DFT results

## trigonal Ba₂SrMg₆N₆ (P3̄1m)
TPSS results
remark: doubtful: it includes the strain energy of another functional's geometry
enthalpy of mixing ΔH_mix from the P3̄m1 end members SrMg₂N₂ and BaMg₂N₂: 9.391 meV per atom

## trigonal BaSr₂Mg₆N₆ (P3̄1m)
TPSS results
remark: doubtful: it includes the strain energy of another functional's geometry
enthalpy of mixing ΔH_mix from the P3̄m1 end members SrMg₂N₂ and BaMg₂N₂: 10.20 meV per atom